Computed values

compound; symmetry; case; theory; remark; surface energy per unit area [J m⁻²]
C54 titanium digermanide; -; (1 0 0) facet, 3.8 Å thick film; PET-OMat-S (machine-learned potential); -; 1.3
PbCdSSe; P6₃mc; (10-10) facet, 7.1 Å thick film; DFT (r2SCAN); -; 0.2
SrCu₂O₃; Cmmm; (1 0 0) facet, 9.8 Å thick film; DFT (PBEsol); -; 1.0
NaMnF₄; P2₁/c; (0 0 1) facet, 5.6 Å thick film; MACE-MPA-0 (machine-learned potential); -; 0.4
AuInSeTe; R3m; (11-20) facet, 4.5 Å thick film; DFT (PBE); -; 0.1
L21 ScCu₂In; -; (1 1 0) facet, 11.2 Å thick film; DFT (PBE); doubtful: it includes the strain energy of another functional's geometry; 1.3
Sr₂TiSnO₆; I4/m; (1 0 0) facet, 5.7 Å thick film; DFT (PBE); -; 0.8
HfSiO4; Cmmm; (010) surface, 13.1 Å film; DFT (PBEsol); doubtful: it includes the strain energy of another functional's geometry; 1.3
rutile GeO2; P42/mnm; (100) surface, 8.9 Å film; DFT (LDA); doubtful: it includes the strain energy of another functional's geometry; 1.4
magnesium metasilicate; C2/m; (1 0 0) facet, 10.3 Å thick film; rigid-ion Morse (force field); -; 1.2
PdSn; Pnma; (010) surface, 7.8 Å film; DFT (PBE); doubtful: it includes the strain energy of another functional's geometry; 1.0
ScVC₂; R-3m; (11-20) facet, 7.7 Å thick film; PET-MAD-S 1.6 (machine-learned potential); -; 2.8